Simulation summary

r2SCAN predicts that PdAuBi₄ (P2₁/c, No. 14) has a lattice parameter along the a axis of 6.875 Å, a lattice constant b of 6.869 Å, a cell length c of 6.874 Å, a D_calc of 11.66 g/cc, an average nearest-neighbor distance of 2.802 Å and a lattice angle β of the conventional cell of 90.06 deg.
r2SCAN predicts that Mn on the Hf site in HfCu₂ (I4/mmm, No. 139) (1/9 substitution) has a lattice parameter along the a axis of 3.248 Å, a cell length c of 8.317 Å, an avg. dopant–NN distance (10 neighbors) of 2.695 Å and a volume change per atom of -1.091 %.
r2SCAN gives Pt₂Pd₈Sn (C2/m, No. 12) a lattice parameter along the a axis of 14.23 Å, a lattice constant b of 3.961 Å, a cell length c of 6.178 Å, a D_calc of 13.40 g/cc, an average nearest-neighbor distance of 2.765 Å and a lattice angle β of the conventional cell of 104.6 deg.
r2SCAN predicts that Na on the Sr site (site 2 of 2) in Sr₄RuGaO₈ (Cmmm, No. 65) (12.5% Na-doped) (remark: not the ground state) has a lattice parameter along the a axis of 5.509 Å, a lattice constant b of 12.41 Å, a cell length c of 5.510 Å, an avg. dopant–NN distance (9 neighbors) of 2.713 Å and a volume change per atom of -1.102 %.